Relaxed structures from a DFT study of these cases:
- bis(ethylcyclopentadienyl)ruthenium adsorbed on amorphous Al2O3 with 7.2 F per nm²
- the reaction Ru(EtCp)2 → Ru(EtCp)* + EtCp* (Ru(EtCp)2 = bis(ethylcyclopentadienyl)ruthenium) on amorphous Al2O3 with 7.2 F per nm²

They can include metastable forms and reference structures, such as a clean host or a free molecule. Learned potentials proposed many of the starting structures, and made any amorphous part.

A slab (Al36C14F8H24O53Ru), relaxed in r2SCAN+rVV10 with the first 52 atoms held:
136
Lattice="10.3634 0 0 -0.0736 10.699 0 0 0 32.5" pbc="T T F"
H 0.559 4.656 6
H 9.607 0.713 6.198
H 5.632 10.403 6.731
O 0.467 5.129 6.828
O 9.748 10.666 6.761
H 9.216 6.821 7.071
O 5.081 10.394 7.52
H 5.85 3.325 7.611
H 1.074 0.032 7.696
O 8.667 6.339 7.703
O 9.895 2.857 7.856
O 7.309 9.059 7.923
O 7.394 1.112 8.008
O 5.21 2.731 8.013
O 2.407 3.369 8.13
Al 9.449 4.684 8.081
Al 1.776 5.05 8.104
O 2.843 6.349 8.106
Al 8.641 10.293 8.097
O 1.708 0.529 8.281
Al 1.059 2.227 8.485
Al 5.694 1.061 8.626
O 7.882 4.029 8.639
O 9.609 8.793 8.656
Al 8.473 2.212 8.85
Al 5.698 9.097 8.78
Al 8.071 7.672 8.858
O 3.776 9.044 9.201
Al 3.864 3.176 9.336
O 0.419 4.942 9.326
O 9.387 0.712 9.424
Al 3.141 7.388 9.432
O 4.031 1.361 9.509
O 6.329 7.542 9.528
Al 2.936 10.63 9.5
O 5.972 10.427 9.972
Al 6.879 4.149 10.114
O 0.801 2.328 10.245
O 5.134 4.168 10.174
Al 10.305 8.272 10.16
O 1.593 7.613 10.329
O 9.011 7.104 10.36
O 7.605 2.534 10.503
O 2.728 4.054 10.619
Al 0.226 0.58 10.739
O 4.096 6.629 10.674
Al 0.954 4.024 10.782
O 1.936 10.629 10.955
O 7.274 5.504 11.122
Al 5.875 6.843 11.183
O 9.971 9.604 11.252
Al 4.009 4.947 11.604
Al 8.878 5.941 11.708
Al 5.89 10.098 11.682
O 10.067 4.6 11.889
Al 8.131 1.845 12.045
Al 1.993 7.238 12.041
O 9.808 1.265 12.231
O 6.342 8.385 12.202
O 7.008 0.569 12.471
O 2.482 5.623 12.527
O 5.212 5.714 12.643
O 0.313 7.435 12.655
Al 2.6 10.43 12.685
O 4.457 10.555 12.662
Al 10.082 9.137 12.902
O 2.773 8.529 12.984
O 8.048 3.238 13.117
O 2.293 1.428 13.325
O 5.217 2.496 13.316
O 8.62 5.905 13.526
O 0.903 10.18 13.593
Al 9.545 4.283 13.717
Al 0.443 1.197 13.755
Al 5.747 0.697 13.939
F 0.408 2.997 13.95
Al 7.063 8.491 13.941
O 8.846 8.519 13.945
Al 3.61 2.322 14.053
Al 6.638 3.172 14.208
Al 2.261 5.218 14.264
Al 9.964 6.953 14.344
Al 5.149 5.964 14.379
O 0.554 5.429 14.477
O 3.188 3.856 14.606
Al 2.762 8.129 14.723
O 6.604 9.997 14.678
O 3.47 6.511 14.847
O 6.502 7.059 14.775
O 6.172 4.653 15.002
F 4.261 1.021 15.062
O 9.515 1.157 15.062
O 6.814 1.684 15.094
F 1.062 7.87 15.155
O 8.72 4.089 15.402
Al 7.654 5.644 15.376
Al 7.906 0.394 15.668
F 3.431 9.26 15.7
F 9.018 6.739 15.859
Al 9.415 2.628 16.145
F 8.174 9.911 16.801
F 0.504 2.959 16.872
H 3.364 4.344 16.968
F 8.293 1.821 17.16
H 7.163 7.799 17.427
C 6.681 6.847 17.603
H 4.506 7.351 17.579
C 7.348 5.555 17.737
C 5.277 6.598 17.677
C 5.051 5.198 17.913
H 8.413 5.411 17.87
C 3.712 4.535 17.99
C 6.327 4.562 17.985
H 6.51 3.507 18.124
H 4.341 2.475 18.263
H 2.997 5.235 18.433
H 2.697 2.809 18.791
C 3.707 3.217 18.753
H 5.51 9.277 18.998
Ru 6.235 6.067 19.545
H 4.075 3.353 19.773
H 4.609 10.521 19.871
C 5.304 9.689 19.988
H 6.241 10.09 20.379
H 3.75 8.291 20.528
H 7.676 8.209 20.88
C 4.718 8.628 20.912
C 5.588 7.426 21.112
C 7.019 7.38 21.094
H 8.454 5.687 21.404
C 7.434 6.039 21.368
C 5.13 6.097 21.404
H 4.095 5.797 21.48
C 6.266 5.246 21.566
H 6.246 4.188 21.78
H 4.515 9.073 21.894

A slab (Al36C14F8H24O53Ru), relaxed in r2SCAN+rVV10 with the first 52 atoms held:
136
Lattice="10.3634 0 0 -0.0736 10.699 0 0 0 32.5" pbc="T T F"
H 0.559 4.656 6
H 9.607 0.713 6.198
H 5.632 10.403 6.731
O 0.467 5.129 6.828
O 9.748 10.666 6.761
H 9.216 6.821 7.071
O 5.081 10.394 7.52
H 5.85 3.325 7.611
H 1.074 0.032 7.696
O 8.667 6.339 7.703
O 9.895 2.857 7.856
O 7.309 9.059 7.923
O 7.394 1.112 8.008
O 5.21 2.731 8.013
O 2.407 3.369 8.13
Al 9.449 4.684 8.081
Al 1.776 5.05 8.104
O 2.843 6.349 8.106
Al 8.641 10.293 8.097
O 1.708 0.529 8.281
Al 1.059 2.227 8.485
Al 5.694 1.061 8.626
O 7.882 4.029 8.639
O 9.609 8.793 8.656
Al 8.473 2.212 8.85
Al 5.698 9.097 8.78
Al 8.071 7.672 8.858
O 3.776 9.044 9.201
Al 3.864 3.176 9.336
O 0.419 4.942 9.326
O 9.387 0.712 9.424
Al 3.141 7.388 9.432
O 4.031 1.361 9.509
O 6.329 7.542 9.528
Al 2.936 10.63 9.5
O 5.972 10.427 9.972
Al 6.879 4.149 10.114
O 0.801 2.328 10.245
O 5.134 4.168 10.174
Al 10.305 8.272 10.16
O 1.593 7.613 10.329
O 9.011 7.104 10.36
O 7.605 2.534 10.503
O 2.728 4.054 10.619
Al 0.226 0.58 10.739
O 4.096 6.629 10.674
Al 0.954 4.024 10.782
O 1.936 10.629 10.955
O 7.274 5.504 11.122
Al 5.875 6.843 11.183
O 9.971 9.604 11.252
Al 4.009 4.947 11.604
Al 8.881 5.943 11.7
Al 5.898 10.085 11.681
O 10.071 4.608 11.888
Al 8.14 1.827 12.035
Al 1.978 7.25 12.043
O 9.821 1.267 12.228
O 6.347 8.373 12.211
O 7.036 0.537 12.471
O 2.467 5.643 12.511
O 5.211 5.717 12.639
O 0.295 7.433 12.661
Al 2.604 10.419 12.689
O 4.468 10.54 12.664
Al 10.063 9.136 12.906
O 2.762 8.53 12.988
O 8.073 3.23 13.097
O 2.313 1.416 13.336
O 5.258 2.456 13.279
O 8.617 5.895 13.523
O 0.895 10.175 13.588
Al 9.575 4.264 13.699
Al 0.459 1.195 13.752
Al 5.76 0.677 13.941
F 0.455 3.002 13.921
Al 3.647 2.328 14.015
Al 7.044 8.477 13.965
O 8.834 8.499 13.957
Al 6.66 3.142 14.175
Al 2.264 5.237 14.249
O 3.297 3.921 14.447
Al 5.108 5.915 14.381
Al 9.968 6.961 14.372
O 0.553 5.429 14.477
Al 2.753 8.144 14.734
O 6.601 9.985 14.697
O 6.468 7.035 14.795
O 3.456 6.527 14.856
O 9.531 1.174 15.044
O 6.202 4.632 14.951
F 4.285 1.053 15.063
O 6.842 1.669 15.076
Al 7.678 5.632 15.185
F 1.047 7.874 15.167
O 8.727 4.082 15.376
Al 7.934 0.384 15.666
F 3.399 9.333 15.651
F 8.958 6.691 15.87
Al 9.418 2.629 16.138
F 8.294 9.89 16.743
F 0.514 2.963 16.842
H 5.659 2.785 16.899
F 8.297 1.808 17.142
H 6.797 6.055 17.142
H 2.989 2.476 17.28
C 4.999 3.473 17.406
C 3.596 3.306 17.606
H 5.123 0.602 17.677
H 7.494 4.514 17.745
H 5.886 9.757 17.909
C 5.402 4.709 18.016
C 6.773 5.307 17.968
C 3.119 4.435 18.34
C 5.315 10.54 18.413
H 2.098 4.595 18.647
C 4.228 5.299 18.596
H 4.382 10.096 18.766
H 4.188 6.237 19.13
H 8.2 6.489 19.091
H 7.141 0.84 19.167
C 7.203 6.066 19.217
H 6.518 6.887 19.431
Ru 4.618 3.351 19.521
C 6.2 0.443 19.556
H 7.204 5.392 20.074
C 5.504 1.523 20.324
H 6.402 10.345 20.259
H 3.36 0.872 20.386
C 4.118 1.581 20.683
H 7.187 2.895 20.848
C 6.135 2.663 20.923
C 3.9 2.741 21.488
C 5.151 3.413 21.638
H 2.958 3.05 21.913
H 5.323 4.317 22.201

A slab (Al36C14F8H24O53Ru), relaxed in r2SCAN+rVV10 with the first 52 atoms held:
136
Lattice="10.3634 0 0 -0.0736 10.699 0 0 0 32.5" pbc="T T F"
H 0.559 4.656 6
H 9.607 0.713 6.198
H 5.632 10.403 6.731
O 0.467 5.129 6.828
O 9.748 10.666 6.761
H 9.216 6.821 7.071
O 5.081 10.394 7.52
H 5.85 3.325 7.611
H 1.074 0.032 7.696
O 8.667 6.339 7.703
O 9.895 2.857 7.856
O 7.309 9.059 7.923
O 7.394 1.112 8.008
O 5.21 2.731 8.013
O 2.407 3.369 8.13
Al 9.449 4.684 8.081
Al 1.776 5.05 8.104
O 2.843 6.349 8.106
Al 8.641 10.293 8.097
O 1.708 0.529 8.281
Al 1.059 2.227 8.485
Al 5.694 1.061 8.626
O 7.882 4.029 8.639
O 9.609 8.793 8.656
Al 8.473 2.212 8.85
Al 5.698 9.097 8.78
Al 8.071 7.672 8.858
O 3.776 9.044 9.201
Al 3.864 3.176 9.336
O 0.419 4.942 9.326
O 9.387 0.712 9.424
Al 3.141 7.388 9.432
O 4.031 1.361 9.509
O 6.329 7.542 9.528
Al 2.936 10.63 9.5
O 5.972 10.427 9.972
Al 6.879 4.149 10.114
O 0.801 2.328 10.245
O 5.134 4.168 10.174
Al 10.305 8.272 10.16
O 1.593 7.613 10.329
O 9.011 7.104 10.36
O 7.605 2.534 10.503
O 2.728 4.054 10.619
Al 0.226 0.58 10.739
O 4.096 6.629 10.674
Al 0.954 4.024 10.782
O 1.936 10.629 10.955
O 7.274 5.504 11.122
Al 5.875 6.843 11.183
O 9.971 9.604 11.252
Al 4.009 4.947 11.604
Al 8.878 5.941 11.708
Al 5.89 10.098 11.682
O 10.067 4.6 11.889
Al 8.131 1.845 12.045
Al 1.993 7.238 12.041
O 9.809 1.266 12.23
O 6.342 8.384 12.202
O 7.009 0.568 12.471
O 2.481 5.624 12.526
O 5.212 5.714 12.643
O 0.313 7.435 12.655
Al 2.6 10.429 12.684
O 4.458 10.555 12.661
Al 10.082 9.136 12.902
O 2.773 8.529 12.984
O 8.048 3.238 13.117
O 2.294 1.428 13.324
O 5.219 2.494 13.317
O 8.62 5.905 13.526
O 0.903 10.18 13.592
Al 9.544 4.283 13.717
Al 0.444 1.198 13.754
Al 5.748 0.696 13.94
F 0.409 2.997 13.949
Al 7.063 8.49 13.941
O 8.846 8.519 13.945
Al 3.612 2.321 14.051
Al 6.64 3.171 14.209
Al 2.261 5.218 14.263
Al 9.962 6.953 14.344
Al 5.148 5.962 14.379
O 0.553 5.429 14.478
O 3.19 3.857 14.6
Al 2.761 8.13 14.724
O 6.604 9.996 14.677
O 3.468 6.511 14.846
O 6.501 7.058 14.774
O 6.171 4.652 15.003
F 4.262 1.02 15.061
O 9.516 1.158 15.06
O 6.816 1.682 15.094
F 1.061 7.872 15.155
O 8.719 4.087 15.402
Al 7.653 5.644 15.378
Al 7.909 0.391 15.666
F 3.431 9.26 15.701
F 9.016 6.737 15.861
Al 9.415 2.627 16.145
F 8.184 9.905 16.793
F 0.503 2.962 16.873
H 3.39 4.292 16.95
F 8.296 1.816 17.16
H 7.155 7.781 17.418
C 6.678 6.828 17.602
H 4.501 7.318 17.556
C 7.351 5.541 17.746
C 5.275 6.572 17.669
C 5.056 5.172 17.907
H 8.416 5.401 17.876
C 3.72 4.502 17.974
C 6.334 4.543 17.988
H 6.521 3.489 18.123
H 4.366 2.456 18.303
H 2.994 5.205 18.394
H 2.703 2.781 18.78
C 3.709 3.199 18.762
H 5.445 9.249 19.005
Ru 6.223 6.051 19.55
H 4.047 3.359 19.789
H 4.518 10.479 19.871
C 5.225 9.658 19.992
H 6.152 10.077 20.39
H 3.691 8.239 20.529
H 7.615 8.224 20.906
C 4.653 8.588 20.915
C 5.542 7.401 21.115
C 6.973 7.38 21.107
H 8.435 5.72 21.448
C 5.107 6.065 21.407
C 7.41 6.05 21.389
H 4.077 5.75 21.492
C 6.257 5.237 21.581
H 6.254 4.183 21.812
H 4.443 9.03 21.897

A slab (Al36C14F8H24O53Ru), relaxed in r2SCAN+rVV10 with the first 52 atoms held:
136
Lattice="10.3634 0 0 -0.0736 10.699 0 0 0 32.5" pbc="T T F"
H 0.559 4.656 6
H 9.607 0.713 6.198
H 5.632 10.403 6.731
O 0.467 5.129 6.828
O 9.748 10.666 6.761
H 9.216 6.821 7.071
O 5.081 10.394 7.52
H 5.85 3.325 7.611
H 1.074 0.032 7.696
O 8.667 6.339 7.703
O 9.895 2.857 7.856
O 7.309 9.059 7.923
O 7.394 1.112 8.008
O 5.21 2.731 8.013
O 2.407 3.369 8.13
Al 9.449 4.684 8.081
Al 1.776 5.05 8.104
O 2.843 6.349 8.106
Al 8.641 10.293 8.097
O 1.708 0.529 8.281
Al 1.059 2.227 8.485
Al 5.694 1.061 8.626
O 7.882 4.029 8.639
O 9.609 8.793 8.656
Al 8.473 2.212 8.85
Al 5.698 9.097 8.78
Al 8.071 7.672 8.858
O 3.776 9.044 9.201
Al 3.864 3.176 9.336
O 0.419 4.942 9.326
O 9.387 0.712 9.424
Al 3.141 7.388 9.432
O 4.031 1.361 9.509
O 6.329 7.542 9.528
Al 2.936 10.63 9.5
O 5.972 10.427 9.972
Al 6.879 4.149 10.114
O 0.801 2.328 10.245
O 5.134 4.168 10.174
Al 10.305 8.272 10.16
O 1.593 7.613 10.329
O 9.011 7.104 10.36
O 7.605 2.534 10.503
O 2.728 4.054 10.619
Al 0.226 0.58 10.739
O 4.096 6.629 10.674
Al 0.954 4.024 10.782
O 1.936 10.629 10.955
O 7.274 5.504 11.122
Al 5.875 6.843 11.183
O 9.971 9.604 11.252
Al 4.009 4.947 11.604
Al 8.882 5.943 11.689
Al 5.894 10.089 11.678
O 10.066 4.607 11.883
Al 8.131 1.838 12.043
Al 1.98 7.242 12.044
O 9.813 1.27 12.231
O 6.348 8.374 12.209
O 7.022 0.55 12.469
O 2.469 5.629 12.523
O 4.463 10.542 12.641
O 5.21 5.706 12.651
O 0.298 7.43 12.662
Al 2.609 10.427 12.69
Al 10.068 9.136 12.905
O 2.759 8.525 12.989
O 8.044 3.246 13.097
O 5.237 2.487 13.33
O 2.309 1.42 13.352
O 8.61 5.902 13.504
O 0.894 10.178 13.591
Al 9.562 4.261 13.689
Al 0.458 1.201 13.759
Al 5.767 0.684 13.941
F 0.448 3.014 13.906
Al 7.047 8.49 13.96
O 8.837 8.495 13.954
Al 3.635 2.312 14.087
Al 6.652 3.158 14.225
Al 2.245 5.217 14.26
Al 5.095 5.929 14.389
Al 9.965 6.968 14.375
O 3.242 3.892 14.549
O 0.533 5.431 14.477
Al 2.749 8.133 14.731
O 6.616 9.993 14.693
O 6.465 7.041 14.778
O 3.44 6.51 14.86
F 4.292 0.958 15.014
O 6.169 4.65 15.03
O 9.535 1.203 15.052
O 6.851 1.671 15.082
Al 7.67 5.65 15.114
F 1.043 7.877 15.174
O 8.673 4.09 15.353
F 3.476 9.269 15.647
Al 7.935 0.39 15.683
F 8.921 6.682 15.863
Al 9.378 2.656 16.142
H 1.483 10.696 16.468
F 8.341 9.876 16.718
F 0.431 3.126 16.853
H 2.639 2.926 17.029
F 8.304 1.787 17.154
C 3.337 2.202 17.421
C 1.677 0.193 17.545
H 5.27 3.338 17.56
C 4.721 2.42 17.714
C 3.006 0.848 17.765
H 0.888 0.898 17.815
H 2.137 8.835 17.997
H 0.407 9.19 18.126
C 5.253 1.203 18.242
C 4.199 0.241 18.27
H 2.673 4.888 18.339
C 1.407 9.588 18.305
H 6.27 1.042 18.567
H 4.219 9.919 18.608
H 1.359 6.028 18.689
C 2.106 5.371 19.139
H 0.697 3.774 19.437
H 1.531 9.748 19.378
Ru 3.644 1.939 19.54
H 2.795 5.997 19.71
C 1.439 4.323 20.023
C 2.383 3.333 20.634
H 0.89 4.828 20.827
H 1.085 1.526 20.867
H 4.311 4.457 20.865
C 2.05 1.991 21.01
C 3.751 3.545 21.008
C 3.199 1.383 21.603
C 4.253 2.346 21.601
H 3.258 0.378 21.992
H 5.249 2.199 21.986

A slab (Al36C14F8H24O53Ru), relaxed in r2SCAN+rVV10 with the first 52 atoms held:
136
Lattice="10.3634 0 0 -0.0736 10.699 0 0 0 32.5" pbc="T T F"
H 0.559 4.656 6
H 9.607 0.713 6.198
H 5.632 10.403 6.731
O 0.467 5.129 6.828
O 9.748 10.666 6.761
H 9.216 6.821 7.071
O 5.081 10.394 7.52
H 5.85 3.325 7.611
H 1.074 0.032 7.696
O 8.667 6.339 7.703
O 9.895 2.857 7.856
O 7.309 9.059 7.923
O 7.394 1.112 8.008
O 5.21 2.731 8.013
O 2.407 3.369 8.13
Al 9.449 4.684 8.081
Al 1.776 5.05 8.104
O 2.843 6.349 8.106
Al 8.641 10.293 8.097
O 1.708 0.529 8.281
Al 1.059 2.227 8.485
Al 5.694 1.061 8.626
O 7.882 4.029 8.639
O 9.609 8.793 8.656
Al 8.473 2.212 8.85
Al 5.698 9.097 8.78
Al 8.071 7.672 8.858
O 3.776 9.044 9.201
Al 3.864 3.176 9.336
O 0.419 4.942 9.326
O 9.387 0.712 9.424
Al 3.141 7.388 9.432
O 4.031 1.361 9.509
O 6.329 7.542 9.528
Al 2.936 10.63 9.5
O 5.972 10.427 9.972
Al 6.879 4.149 10.114
O 0.801 2.328 10.245
O 5.134 4.168 10.174
Al 10.305 8.272 10.16
O 1.593 7.613 10.329
O 9.011 7.104 10.36
O 7.605 2.534 10.503
O 2.728 4.054 10.619
Al 0.226 0.58 10.739
O 4.096 6.629 10.674
Al 0.954 4.024 10.782
O 1.936 10.629 10.955
O 7.274 5.504 11.122
Al 5.875 6.843 11.183
O 9.971 9.604 11.252
Al 4.009 4.947 11.604
Al 8.877 5.943 11.708
Al 5.892 10.094 11.684
O 10.07 4.604 11.889
Al 8.133 1.842 12.043
Al 1.987 7.23 12.034
O 9.812 1.267 12.231
O 6.341 8.379 12.212
O 7.014 0.563 12.472
O 2.485 5.623 12.533
O 5.212 5.718 12.647
O 0.306 7.432 12.65
Al 2.603 10.43 12.688
O 4.462 10.554 12.666
Al 10.078 9.137 12.902
O 2.767 8.525 12.956
O 8.052 3.241 13.106
O 2.303 1.43 13.339
O 5.221 2.502 13.306
O 8.616 5.904 13.526
O 0.904 10.178 13.586
Al 9.548 4.281 13.711
Al 0.452 1.196 13.754
Al 5.75 0.7 13.937
F 0.415 2.997 13.947
O 8.841 8.518 13.946
Al 7.058 8.484 13.957
Al 3.619 2.338 14.061
Al 6.644 3.174 14.197
Al 2.267 5.228 14.274
Al 9.961 6.95 14.338
Al 5.146 5.96 14.385
O 0.557 5.429 14.474
O 3.217 3.881 14.613
Al 2.737 8.147 14.694
O 6.598 9.995 14.686
O 6.493 7.059 14.818
O 3.471 6.542 14.857
O 6.177 4.651 15
F 4.286 1.054 15.074
O 9.525 1.151 15.059
O 6.83 1.685 15.079
F 1.049 7.872 15.149
O 8.725 4.079 15.389
Al 7.66 5.636 15.385
F 3.319 9.407 15.564
Al 7.913 0.39 15.662
F 9.028 6.734 15.856
Al 9.415 2.62 16.137
F 8.198 9.903 16.789
F 0.488 2.966 16.885
H 4.652 8.402 17
F 8.291 1.809 17.15
H 7.503 7.736 17.625
H 8.508 5.192 17.749
C 7.46 5.461 17.715
H 2.728 6.909 17.68
C 6.94 6.824 17.776
H 6.407 3.485 17.962
C 6.35 4.563 17.958
C 5.526 6.745 17.969
C 4.62 7.935 17.987
C 5.174 5.358 18.07
H 4.176 4.974 18.222
H 2.576 8.535 18.348
C 3.181 7.628 18.369
H 5.039 8.683 18.666
H 9.482 7.469 19.132
H 3.119 7.198 19.373
Ru 6.596 5.868 19.661
H 0.038 8.71 19.986
C 9.794 7.815 20.12
H 0.066 7.045 20.563
H 8.005 8.933 20.556
C 8.583 8.115 20.996
H 9.017 5.16 21.103
C 7.669 6.949 21.214
C 8.029 5.562 21.269
C 6.858 4.793 21.541
C 6.259 7.022 21.458
H 5.675 7.931 21.474
H 6.81 3.718 21.624
C 5.758 5.696 21.653
H 4.731 5.427 21.845
H 8.925 8.474 21.975

A slab (Al36C14F8H24O53Ru), relaxed in r2SCAN+rVV10 with the first 52 atoms held:
136
Lattice="10.3634 0 0 -0.0736 10.699 0 0 0 32.5" pbc="T T F"
H 0.559 4.656 6
H 9.607 0.713 6.198
H 5.632 10.403 6.731
O 0.467 5.129 6.828
O 9.748 10.666 6.761
H 9.216 6.821 7.071
O 5.081 10.394 7.52
H 5.85 3.325 7.611
H 1.074 0.032 7.696
O 8.667 6.339 7.703
O 9.895 2.857 7.856
O 7.309 9.059 7.923
O 7.394 1.112 8.008
O 5.21 2.731 8.013
O 2.407 3.369 8.13
Al 9.449 4.684 8.081
Al 1.776 5.05 8.104
O 2.843 6.349 8.106
Al 8.641 10.293 8.097
O 1.708 0.529 8.281
Al 1.059 2.227 8.485
Al 5.694 1.061 8.626
O 7.882 4.029 8.639
O 9.609 8.793 8.656
Al 8.473 2.212 8.85
Al 5.698 9.097 8.78
Al 8.071 7.672 8.858
O 3.776 9.044 9.201
Al 3.864 3.176 9.336
O 0.419 4.942 9.326
O 9.387 0.712 9.424
Al 3.141 7.388 9.432
O 4.031 1.361 9.509
O 6.329 7.542 9.528
Al 2.936 10.63 9.5
O 5.972 10.427 9.972
Al 6.879 4.149 10.114
O 0.801 2.328 10.245
O 5.134 4.168 10.174
Al 10.305 8.272 10.16
O 1.593 7.613 10.329
O 9.011 7.104 10.36
O 7.605 2.534 10.503
O 2.728 4.054 10.619
Al 0.226 0.58 10.739
O 4.096 6.629 10.674
Al 0.954 4.024 10.782
O 1.936 10.629 10.955
O 7.274 5.504 11.122
Al 5.875 6.843 11.183
O 9.971 9.604 11.252
Al 4.009 4.947 11.604
Al 8.883 5.943 11.693
Al 5.893 10.091 11.682
O 10.069 4.61 11.885
Al 8.134 1.839 12.042
Al 1.972 7.23 12.039
O 9.815 1.27 12.227
O 6.343 8.377 12.211
O 7.02 0.557 12.467
O 2.471 5.623 12.53
O 5.21 5.708 12.653
O 0.291 7.425 12.658
Al 2.607 10.42 12.689
O 4.462 10.555 12.657
Al 10.069 9.136 12.905
O 2.752 8.52 12.96
O 8.05 3.249 13.096
O 2.313 1.419 13.337
O 5.236 2.504 13.295
O 8.611 5.897 13.511
O 0.896 10.178 13.593
Al 9.569 4.258 13.697
Al 0.461 1.205 13.754
Al 5.755 0.694 13.935
F 0.463 3.017 13.894
O 8.835 8.496 13.949
Al 3.63 2.341 14.038
Al 7.043 8.495 13.967
Al 6.65 3.164 14.207
Al 2.249 5.223 14.273
Al 5.103 5.934 14.392
Al 9.964 6.968 14.374
O 0.537 5.435 14.483
O 3.245 3.897 14.567
Al 2.761 8.144 14.708
O 6.594 10.002 14.683
O 6.472 7.042 14.789
O 3.448 6.522 14.864
O 9.523 1.21 15.024
O 6.174 4.649 15.026
F 4.298 1.071 15.064
O 6.833 1.679 15.073
Al 7.679 5.642 15.124
F 1.061 7.882 15.158
O 8.688 4.08 15.366
F 3.575 9.343 15.46
Al 7.935 0.4 15.659
F 8.928 6.684 15.866
Al 9.4 2.636 16.154
H 0.429 9.905 16.525
H 2.886 0.507 16.625
F 8.342 9.821 16.616
F 0.469 3.083 16.836
F 8.293 1.739 17.124
C 2.154 0.449 17.413
C 0.838 10.444 17.363
H 3.206 3.36 17.505
H 4.229 8.045 17.559
H 1.863 6.77 17.946
H 5.314 10.405 17.927
H 6.395 9.03 18.146
C 3.635 8.054 18.462
C 3.214 3.366 18.598
C 5.98 9.909 18.641
C 0.202 10.588 18.633
C 2.296 1.034 18.709
C 2.382 7.395 18.66
H 4.359 1.549 18.795
H 2.263 3.79 18.923
H 4.018 4.023 18.935
Ru 2.111 9.552 18.885
H 9.605 10.176 18.899
H 6.816 10.577 18.857
C 3.4 1.946 19.14
C 1.13 0.679 19.46
C 3.983 8.749 19.666
C 5.231 9.537 19.914
C 1.946 7.674 19.99
H 3.445 1.967 20.234
H 1.038 7.315 20.448
H 0.935 0.969 20.482
H 4.972 10.438 20.479
C 2.929 8.508 20.606
H 5.897 8.955 20.564
H 2.893 8.889 21.616

A slab (Al36C14F8H24O53Ru), relaxed in r2SCAN+rVV10 with the first 52 atoms held:
136
Lattice="10.3634 0 0 -0.0736 10.699 0 0 0 32.5" pbc="T T F"
H 0.559 4.656 6
H 9.607 0.713 6.198
H 5.632 10.403 6.731
O 0.467 5.129 6.828
O 9.748 10.666 6.761
H 9.216 6.821 7.071
O 5.081 10.394 7.52
H 5.85 3.325 7.611
H 1.074 0.032 7.696
O 8.667 6.339 7.703
O 9.895 2.857 7.856
O 7.309 9.059 7.923
O 7.394 1.112 8.008
O 5.21 2.731 8.013
O 2.407 3.369 8.13
Al 9.449 4.684 8.081
Al 1.776 5.05 8.104
O 2.843 6.349 8.106
Al 8.641 10.293 8.097
O 1.708 0.529 8.281
Al 1.059 2.227 8.485
Al 5.694 1.061 8.626
O 7.882 4.029 8.639
O 9.609 8.793 8.656
Al 8.473 2.212 8.85
Al 5.698 9.097 8.78
Al 8.071 7.672 8.858
O 3.776 9.044 9.201
Al 3.864 3.176 9.336
O 0.419 4.942 9.326
O 9.387 0.712 9.424
Al 3.141 7.388 9.432
O 4.031 1.361 9.509
O 6.329 7.542 9.528
Al 2.936 10.63 9.5
O 5.972 10.427 9.972
Al 6.879 4.149 10.114
O 0.801 2.328 10.245
O 5.134 4.168 10.174
Al 10.305 8.272 10.16
O 1.593 7.613 10.329
O 9.011 7.104 10.36
O 7.605 2.534 10.503
O 2.728 4.054 10.619
Al 0.226 0.58 10.739
O 4.096 6.629 10.674
Al 0.954 4.024 10.782
O 1.936 10.629 10.955
O 7.274 5.504 11.122
Al 5.875 6.843 11.183
O 9.971 9.604 11.252
Al 4.009 4.947 11.604
Al 8.882 5.944 11.692
Al 5.897 10.09 11.683
O 10.07 4.611 11.884
Al 8.137 1.835 12.04
Al 1.97 7.234 12.035
O 9.82 1.269 12.231
O 6.345 8.376 12.211
O 7.036 0.542 12.473
O 2.464 5.629 12.52
O 5.209 5.707 12.651
O 0.292 7.429 12.661
Al 2.612 10.419 12.69
O 4.471 10.552 12.662
Al 10.069 9.139 12.907
O 2.755 8.52 12.954
O 8.063 3.243 13.094
O 2.325 1.419 13.34
O 5.272 2.489 13.298
O 8.611 5.898 13.509
O 0.9 10.179 13.59
Al 9.571 4.259 13.693
Al 0.472 1.206 13.756
Al 5.776 0.689 13.946
F 0.469 3.019 13.893
Al 3.657 2.336 14.021
Al 7.043 8.49 13.966
O 8.835 8.497 13.952
Al 6.676 3.16 14.222
Al 2.25 5.226 14.259
Al 5.092 5.919 14.392
Al 9.963 6.969 14.376
O 3.283 3.914 14.501
O 0.538 5.434 14.482
Al 2.744 8.145 14.699
O 6.608 9.994 14.704
O 6.463 7.037 14.783
O 3.439 6.527 14.86
O 9.553 1.208 15.048
O 6.174 4.643 15.029
F 4.316 1.069 15.059
O 6.86 1.671 15.086
Al 7.672 5.646 15.122
F 1.047 7.886 15.167
O 8.677 4.078 15.356
F 3.478 9.38 15.468
Al 7.962 0.396 15.675
F 8.924 6.682 15.865
Al 9.405 2.65 16.157
H 2.499 0.684 16.388
F 8.36 9.844 16.672
F 0.463 3.14 16.83
F 8.317 1.754 17.141
H 2.655 4.061 17.142
H 4.499 2.306 17.286
H 5.207 9.267 17.252
C 2.205 0.766 17.423
H 0.43 10.005 17.582
H 4.196 4.728 17.734
H 3.263 7.484 17.894
C 3.379 4.035 17.958
C 1.17 0.012 18.056
C 3.914 2.614 18.159
C 4.772 9.118 18.23
C 2.832 1.609 18.399
H 6.368 0.706 18.577
C 3.737 8.189 18.563
H 2.871 4.394 18.856
H 4.606 2.608 19.007
Ru 3.035 10.219 18.954
H 7.9 9.561 19.137
C 1.154 0.378 19.437
C 5.133 9.838 19.413
C 6.284 0.168 19.526
C 2.171 1.359 19.645
C 7.569 10.27 19.897
H 8.395 0.356 19.971
C 3.454 8.326 19.958
H 0.414 10.682 20.188
H 5.991 0.911 20.275
H 2.724 7.761 20.516
C 4.315 9.34 20.479
H 2.41 1.835 20.585
H 7.514 9.751 20.856
H 4.345 9.683 21.503
